Calculations on HBr/Si₀.₅Ge₀.₅(100)-p(2×2), bare surface, buckled dimers (coverage 0.82 per nm², reacted: split into Br (on Si) and H (on Ge), 1 Br-H bond opened) with r2SCAN+rVV10 (remark: this method missed its lab check; one random arrangement of the alloy; other products may be lower) yield an adsorption energy of the reacted state relative to the gas-phase molecule (negative if exothermic) of -2.52 eV. Calculations on dried amorphous SiO₂ with strained, exposed Si sites, 1.4 free OH/nm² and adsorbed WCl₅ (coverage 0.69 per nm², reacted: its W on 1 O, 1 of its Cl on 1 Si, inserted into a surface bond, and in the surface 1 Si-O bond opened) with rev-vdW-DF2//r2SCAN+rVV10 (remark: the same calculation in r2SCAN+rVV10 missed its lab check; one small patch, and a learned potential made the glass; the surface is metastable, as it has a lower form; other products may be lower) yield an adsorption energy of the reacted state relative to the gas-phase molecule (negative if exothermic) of -1.78 eV.